DFT results

According to r²SCAN, V$_3$CP [Cmcm, #63] (remark: metallic, and in good metals electrons carry most of the heat) has a Wiedemann–Franz electronic thermal conductivity at 300 K of 14 W/mK, a B/G ratio of 1.89, a longitudinal sound velocity of 8.35 km/s, a v$_t$ of 4.65 km/s, a mean sound velocity v$_m$ of 5.18 km/s, a T$_D$ of 690 K and a minimum lattice thermal conductivity of 2.0 W/mK.
According to r2SCAN+rVV10, C$_{16}$H$_{17}$NO$_4$SZn [P2$_1$, #4] has an unsigned quadrupole coupling constant (QCC) of Zn of 15.9 MHz, a maximum zinc nuclear quadrupole resonance (NQR) frequency of 4.35 MHz, a sulfur electric field gradient (V$_{zz}$) of -21.2 ×10²¹ V/m², a S-site field-gradient asymmetry parameter of 0.46, an unsigned quadrupole coupling constant (QCC) of S of 35.6 MHz and a maximum sulfur nuclear quadrupole resonance (NQR) frequency of 18.4 MHz.
At the r2SCAN+rVV10 shifted to the HSE06 gap level, CsCdBrCl2 [P4/mmm] shows a photon energy hν at the 1 per micron onset of direct absorption of 3.29 eV, a computed blueshift of the absorption onset from the bandgap of 0.69 eV, a photon energy hν at the 10 per micron onset of direct absorption of 5.44 eV, a direct absorption coefficient at 589 nm of 0.00 per μm and a maximum theoretical PV efficiency for a 0.5-micrometer-thick absorber (direct absorption only) of 1.7 %.
At the r²SCAN level, SrInAl [Ima2, #46] shows a partial DOS of Sr 4d states at E$_F$ per eV and Sr atom of 0.20, a partial DOS of In 5s states at E$_F$ per eV and In atom of 0.031, a partial DOS of In 5p states at E$_F$ per eV and In atom of 0.15 and a partial DOS of Al 3p states at E$_F$ per eV and Al atom of 0.18.
At the r²SCAN level, Na$_2$CeMgS$_4$ [P2/m, #10] shows an electron effective mass along the b axis of 11 m_e.
At the r²SCAN level, Ta$_4$NiGa [I422, #97] shows a D(E$_F$) with spin-orbit interaction of 0.87 per eV per atom.
At the r²SCAN level, CuZn$_3$ [Cmcm, #63] shows a reflection dip wavelength λ$_{dip}$ of 660 nm and a reflectance at the dip of 41 %.
At the r²SCAN level, La$_2$ScIn$_3$ [P4/mmm, #123] shows a mean La Bader volume of 26.1 Å³, a mean Sc Bader volume of 13.9 Å³ and a mean In Bader volume of 33.8 Å³.